First-principles data

Q: What does r2SCAN+rVV10 give for orthorhombic FrEuSiS4 (space group #19)?
A: The formation energy is -1.5 eV/atom.

Task: estimate the r2SCAN+rVV10 result for C12H8Cl2FeO4S8 (space group P-1).
Answer: electron effective mass 1.70 m_e

Q: What does r2SCAN+rVV10 give for tetragonal Y10C3Bi4 (space group #139)?
A: The mean Bader charge (Y) is 1.52 e, the mean Bader charge (C) is -2.38 e and the mean Bader charge (Bi) is -2.01 e.

Q: What does DFT-r2SCAN give for orthorhombic KBe2AsH2 (space group #63)?
A: The electron effective mass is 0.64 m_e.

Q: What does DFT-r2SCAN give for eta-Zr3V3N?
A: The nearest neighbours (Zr–N) is 2.28 Å and the nearest neighbours (V–V) is 2.60 Å.

Q: What does r2SCAN+U+rVV10 shifted to the HSE06 gap give for monoclinic Sr2VCl6 (space group #14)?
A: The onset of direct absorption at 1 per μm is 4.69 eV, the computed onset above band gap is 0.28 eV, the onset of direct absorption at 10 per μm is 6.99 eV, the direct absorption at 589 nm is 0.00 per μm and the efficiency of an ideal solar cell 0.5 μm thick by direct absorption is 0.0 %.

Q: What does DFT-r2SCAN give for orthorhombic Ti5Ga2As (space group #38)?
A: The formation energy is -0.7 eV/atom.

Q: What does r2SCAN+rVV10 give for rhombohedral Sr2LaN2 (space group #166)?
A: The states at the Fermi level per eV per atom of its element (Sr 4d) is 0.21, the states at the Fermi level per eV per atom of its element (La 5d) is 0.047, the states at the Fermi level per eV per atom of its element (La 4f) is 0.004 and the states at the Fermi level per eV per atom of its element (N 2p) is 0.055.